Simulation summary

PtTe (R-3m) by r2SCAN+rVV10 => D(E) averaged from about 0.2 eV below to about 0.2 eV above E$_{F}$ 0.442 states/eV per atom, Fermi velocity averaged over the Fermi surface 8.312 10⁵ m/s